First-principles data

InHf3F15 in R-3c was studied in DFT (r2SCAN), where its energy of formation equals -3.81 eV/atom.